At the mBEEF level, Zn8S3Se2Te3 in Pm shows a calculated largest gap near E<sub>F</sub> of 1.508 eV and a calculated occupied-unoccupied gap of 1.508 eV.

According to hybrid DFT (HSE06), Cs3RbK2Sb2 in P3m1 has a calculated largest gap near E<sub>F</sub> of 0.767 eV and a calculated occupied-unoccupied gap of 0.767 eV.

At the r2SCANh level, Ga<sub>3</sub>Al<sub>2</sub>B<sub>10</sub>P<sub>15</sub> in P1 (close pair) shows a calculated largest gap near E<sub>F</sub> of 1.416 eV and a calculated occupied-unoccupied gap of 1.416 eV.

At the RS-DDH level, a neutral vanadium-site vacancy in Ba<sub>2</sub>SrV<sub>2</sub>O<sub>8</sub> in R-3m (26-atom cell) (remark: doubtful: the cell's symmetry or starting geometry may have kept it from a lower structure) shows a calculated largest gap near E<sub>F</sub> of 2.689 eV, a calculated occupied-unoccupied gap of 2.689 eV, a net magnetic moment of the simulation cell (spin only) of 1 μ_B and a largest atomic spin magnetic moment of 0.264 μ_B.